Calculated properties

roquesite (CuInS2), (110) slab, d_slab = 5.8 Å; HSE03; electron affinity 4.05 eV; vs experiment: CuInS2 (chalcopyrite, I-42d): electron affinity 4.04 eV
ordered Sn0.25Ge0.5Si0.25O2 (C2/m, monoclinic), substitutional gallium impurity at the tin site, 1/4 substitution; SCAN (remark: doubtful: it includes the strain energy of another functional's geometry); substitution energy 0.91 eV
SnSi2Ge3 (P3m1, trigonal), neutral tin-on-silicon antisite defect (site 1 of 2), pure-element reservoirs, 24-atom supercell; LDA+SOC (remark: doubtful: it includes the strain energy of another functional's geometry); formation energy -0.03 eV
(100)-oriented Mg3SSeTe surface (Imm2, orthorhombic), d_slab = 10.7 Å; r2SCAN; ionization energy 5.73 eV
SnGeS2Se2 (Pm), sheet, 1 layer; HSE06@PBE; computed band gap 1.09 eV
GeSi2 (P3m1), As substituting for Si (next to 4 Si), 1 in 16; HSE06; computed widest gap near the Fermi level 0.449 eV; computed gap between filled and empty levels 0.000 eV
ordered Ta0.5Nb0.5WS4 (Imm2, orthorhombic); PBE+D3(BJ); density of states within about 0.4 eV of the Fermi level 0.344 states/eV per atom
ordered Zr0.25Ti0.75O2 (P2/m, monoclinic), neutral vacant oxygen site (site 2 of 4), supercell of 48 atoms; r2SCAN0; computed widest gap near the Fermi level 2.856 eV; computed gap between filled and empty levels 1.663 eV; net spin moment of the cell 2 μB; largest spin moment on one atom 0.724 μB
intermetallic Fe2PtNi (Pmmm, orthorhombic); PET-OMat-S (machine-learned potential); volume 12.7 Å³/atom
ZrTi2Cr2N5 (zirconium titanium chromium nitride) (R3m, rhombohedral), substitutional carbon impurity at the nitrogen site (next to 3 Ti and 3 Zr), dopant: C, 20%; r2SCAN; density of states within about 0.4 eV of the Fermi level 0.225 states/eV per atom; spin polarisation near the Fermi level -21.74 %; net spin moment of the cell 5.051 μB; largest spin moment on one atom 2.309 μB
Hf2CO (R-3m), (10-10) surface, 5.6 Å film; PBE; work function 4.03 eV
(010)-oriented ordered W0.5Mo0.5 surface (Cmmm, orthorhombic), d_slab = 13.5 Å; PBE; work function 4.62 eV
Al4GeO8 (C2/m), (001) surface, 15.1 Å film; PBE; ionization energy 6.62 eV
ordered Sn0.5Si0.5O2 (P-42_1m, tetragonal), neutral vacant silicon site, pure-element reservoirs, 24-atom supercell; r2SCAN; formation energy 14.58 eV
ordered Sn0.125Si0.375Ge0.5 (R3m, rhombohedral), neutral vacant germanium site (site 4 of 4), supercell of 32 atoms; LDA; density of states within about 0.4 eV of the Fermi level 0.186 states/eV per atom
(110)-oriented intermetallic MnFePtNi surface (P4mm, tetragonal), d_slab = 7.6 Å; r2SCAN; computed band gap 0.00 eV
PtPd2NiSi2 (P-4m2), Au substituting for Pt, 1 in 4; PBEsol; substitution energy 1.35 eV
L12 Pd3Pt (Pm-3m, cubic); r2SCAN (remark: doubtful); density of states within about 0.4 eV of the Fermi level 1.500 states/eV per atom
Pb4Hf2ZrSnO12 (Amm2, orthorhombic); PBEsol; density 9.355 g/cm³; mean distance to the nearest neighbour 2.128 Å; lattice constant a 8.212 Å; lattice constant b 8.213 Å; lattice constant c 8.357 Å; mean distance from Zr to its 6 nearest neighbours 2.086 Å
Ba2AlNbO6 (P4/mmm); PBEsol (remark: doubtful); hole mass (harmonic mean over directions) 1.443 m_e
(100)-oriented GaAl2Sb2As surface (Imm2, orthorhombic), d_slab = 6.4 Å; r2SCAN; ionization energy 5.23 eV
C15 NbCr2 (Fd-3m), neutral Nb vacancy, 24-atom cell; PBEsol (remark: doubtful: the average over energy may be far from the value at the Fermi level itself, and can even change the other way); density of states within about 0.4 eV of the Fermi level 0.914 states/eV per atom
(010)-oriented ordered Zr0.5Ti0.5Si2 surface (Pmmn, orthorhombic), d_slab = 5.4 Å; PBEsol; computed band gap 0.00 eV
ZnAlInSe4 (I-4), neutral Cu interstitial, 35-atom cell; r2SCAN; computed widest gap near the Fermi level 1.581 eV; computed gap between filled and empty levels 0.000 eV
Nb2SC MAX phase; r2SCAN; computed band gap 0.00 eV; vs experiment: band gap 0 eV (a metal, no gap)
KO4Br (I4_1/a, tetragonal); SevenNet-l3i5 (machine-learned potential); lowest optical phonon at the zone centre (negative if imaginary) 64.27 cm⁻¹
Al3NPAs (Imm2); MACE-MPA-0 (machine-learned potential) (remark: doubtful: it relaxed to a cell whose proportions differ from the given one's by over 8%); formation energy -0.63 eV/atom
InAl2P2As (P3m1), (11-20) surface, 6.0 Å film; RPBE; electron affinity 4.81 eV
BaSi (Cmcm), (100) surface, 9.9 Å film; r2SCAN+SOC (remark: doubtful: it includes the strain energy of another functional's geometry); surface energy 0.85 J/m2
(11-20)-oriented ordered In0.5Al0.5P0.5Sb0.5 surface (R3m, rhombohedral), d_slab = 8.4 Å; r2SCAN (remark: doubtful: it includes the strain energy of another functional's geometry); surface energy 0.38 J/m2
HfTaNbC3 (hafnium tantalum niobium carbide) (P3m1, trigonal); PBE; density of states within about 0.2 eV of the Fermi level 0.276 states/eV per atom
LaFe2Ge2 (lanthanum iron germanide) (I4/mmm, tetragonal); PBE; volume 17.5 Å³/atom